Si2CGe (P3m1, #156) (+0.5% biaxial strain in the (0001) plane) was studied in PBE, where its density of electronic states g(E) within roughly 0.4 eV on either side of the Fermi level equals 0.219 states/eV per atom.

Within PBEsol, MoZr4W3Si8 (Pm, #6) is found to have a density of electronic states g(E) within roughly 0.4 eV on either side of the Fermi level of 0.583 states/eV per atom.